Calculated properties

Formula; Case; Theory; Remark; ⁸⁹Y Fermi contact coupling a_iso [MHz]; ⁸⁹Y uniaxial hyperfine constant (A∥ − a_iso)/2 [MHz]
cubic yttrium oxide; vacancy on the oxygen sublattice complexed with a vacancy on the oxygen sublattice, charge +1, spin 1/2, about C2 symmetry, nucleus: Y with 5 O at 2.21 to 2.29 Å, 4.15 Å from the atom with the most spin, mean of 2 alike; PBEsol on HSE06 geometries; "hardly checked against measurements for such a metal; the orbital term is left out, and may be large; the isotropic part lacks core polarization"; -15.4; -2.74